compound; space group; system; functional; remark; result
Ni3Cu3Al2; No. 156; Pd at the Ni position (next to 12 Ni), 8.33% Pd-doped; BLYP; -; "density of states within about 0.4 eV of the Fermi energy 0.765 states/eV per atom; spin polarization P close to the Fermi level -32.92 %; total magnetic moment per cell 4.044 μ_B; highest spin moment of any atom 0.536 μ_B"
RuAgCuO4; No. 74; neutral Ag-on-Ru antisite, 28-site supercell; GGA-PBEsol; -; "density of states within about 0.4 eV of the Fermi energy 0.519 states/eV per atom; total magnetic moment per cell 0.000 μ_B; highest spin moment of any atom 0.000 μ_B; spin polarization P close to the Fermi level -0.46 %"
Ta2WMoP4; No. 187; -; r2SCAN+D3(BJ); -; density of states within about 0.4 eV of the Fermi energy 0.409 states/eV per atom
β-Ti3Au; Pm-3n; -; HSE; -; density of states within about 0.4 eV of the Fermi energy 0.661 states/eV per atom
Mg2Si (magnesium silicide); No. 62; Ga at the Si position, 1 of 16 replaced; HSE; -; density of states within about 0.4 eV of the Fermi energy 0.178 states/eV per atom
TaNb2Si2; No. 127; neutral Si vacancy, 30-site supercell; HSE; -; density of states within about 0.4 eV of the Fermi energy 0.360 states/eV per atom
HfTiTe4; P2/m; Y substituting for Hf, 1 in 4; TASK; -; density of states within about 0.4 eV of the Fermi energy 0.201 states/eV per atom
hexagonal tungsten mononitride; No. 187; Cr at the W position, 1 of 18 replaced; HSE; -; "density of states within about 0.4 eV of the Fermi energy 0.337 states/eV per atom; spin polarization P close to the Fermi level 0.44 %; total magnetic moment per cell 4.156 μ_B; highest spin moment of any atom 3.355 μ_B"
TaW3Se8; Imm2; neutral W-on-Se antisite (site 1 of 4), 24-atom cell; rVV10; -; density of states within about 0.4 eV of the Fermi energy 0.131 states/eV per atom
ZrIr2Ni; P4/mmm; Hf substituting for Zr, 12.5% Hf; optB88-vdW; -; density of states within about 0.4 eV of the Fermi energy 0.797 states/eV per atom
SrMnNiAs2; No. 119; Cr at the Mn position, 1 of 5 replaced; r²SCAN; -; "density of states within about 0.4 eV of the Fermi energy 0.502 states/eV per atom; spin polarization P close to the Fermi level 57.57 %; total magnetic moment per cell 14.2 μ_B; highest spin moment of any atom 3.636 μ_B"
Ba3Cr2O8 (barium chromate(V)); No. 166; Fe at the Cr position, 1 of 4 replaced; GGA-PBEsol; -; "density of states within about 0.4 eV of the Fermi energy 0.378 states/eV per atom; spin polarization P close to the Fermi level 87.61 %; total magnetic moment per cell 6 μ_B; highest spin moment of any atom 2.572 μ_B"
NbPd14Zn; No. 123; -; WC; -; density of states within about 0.4 eV of the Fermi energy 1.044 states/eV per atom
As3Se2; No. 166; neutral Se vacancy, 35-site supercell; MS0; -; density of states within about 0.4 eV of the Fermi energy 0.337 states/eV per atom
Sc3Cu2Ga9; No. 71; Y at the Sc position (next to 12 Ga), 11.1% Y-doped; HISS; -; density of states within about 0.4 eV of the Fermi energy 0.270 states/eV per atom
Heusler TiCo2Al; No. 225; W at the Ti position, 25% W-doped; HSE; doubtful; "density of states within about 0.4 eV of the Fermi energy 0.209 states/eV per atom; spin polarization P close to the Fermi level 52.82 %; total magnetic moment per cell 6 μ_B; highest spin moment of any atom 1.238 μ_B"
Au4In3Sb; I4/mmm; neutral Au vacancy (next to 4 In and 2 Sb), 32-atom cell; r²SCAN; doubtful; density of states within about 0.4 eV of the Fermi energy 0.338 states/eV per atom
Ag (silver); -; substitutional Pt impurity, 3.7% Pt-doped; GGA-PBEsol; doubtful; density of states within about 0.4 eV of the Fermi energy 0.335 states/eV per atom
Pt2Si; I4/mmm; -; vdW-DF3-opt1; -; density of states within about 0.4 eV of the Fermi energy 0.272 states/eV per atom
GeSi3C3Sn; No. 6; As at the Sn position, 1 of 4 replaced; optPBE-vdW; -; density of states within about 0.4 eV of the Fermi energy 0.075 states/eV per atom
AlB2-type scandium diboride; -; Lu at the Sc position, 1 of 18 replaced; DFT-LDA; -; density of states within about 0.4 eV of the Fermi energy 0.307 states/eV per atom
Ti8Al3; No. 12; neutral Al vacancy (next to 12 Ti), 33-site supercell; r2SCAN+rVV10; -; density of states within about 0.4 eV of the Fermi energy 1.040 states/eV per atom
SrRu2IrGa4; No. 166; -; GGA-PBEsol; -; density of states within about 0.4 eV of the Fermi energy 0.526 states/eV per atom
ZrTaW4; No. 186; -; r2SCAN-L; -; density of states within about 0.4 eV of the Fermi energy 0.590 states/eV per atom
Fe3Si; Fm-3m; Pd substituting for Fe (next to 8 Fe), 4.17% Pd; HSE; -; "density of states within about 0.4 eV of the Fermi energy 0.440 states/eV per atom; spin polarization P close to the Fermi level -46.41 %; total magnetic moment per cell 57.94 μ_B; highest spin moment of any atom 2.839 μ_B"
Ta2CuCo3Al3; Amm2; -; r²SCAN; -; density of states within about 0.4 eV of the Fermi energy 0.561 states/eV per atom
Ru4Co7Ni; No. 156; -; r²SCAN; -; "density of states within about 0.4 eV of the Fermi energy 0.969 states/eV per atom; spin polarization P close to the Fermi level -26.44 %; highest spin moment of any atom 1.974 μ_B"
Ca3Ag2Ga; No. 123; La at the Ca position (next to 8 Ag), 3.7% La-doped; GAM; -; density of states within about 0.4 eV of the Fermi energy 0.765 states/eV per atom
La2Rh3Hg; No. 166; -; OFR2; -; density of states within about 0.4 eV of the Fermi energy 0.652 states/eV per atom
Hf3Ta4NbC8; No. 10; -; r2SCAN+SOC; -; density of states within about 0.4 eV of the Fermi energy 0.264 states/eV per atom
ZrTi2Nb2N5; No. 107; O at the N position (next to 5 Ti and 1 Zr), 1 of 25 replaced; GGA-PBEsol; -; density of states within about 0.4 eV of the Fermi energy 0.421 states/eV per atom
TaNb2Mo13; No. 123; -; r²SCAN; doubtful; density of states within about 0.4 eV of the Fermi energy 0.449 states/eV per atom